At the DFT-r2SCAN level, B substituting for Ga adjacent to Mn substituting for Ga in gallium(III) nitride (charge 0, C1 symmetry, local vibrational mode: the 4th highest of 9, mostly of atoms other than the defect's B, in a phonon gap) (remark: its lab check passed, but had no case like this) shows an isotope shift of the harmonic wavenumber (¹⁰B in place of ¹¹B at the defect's B) of 0.7 cm-1.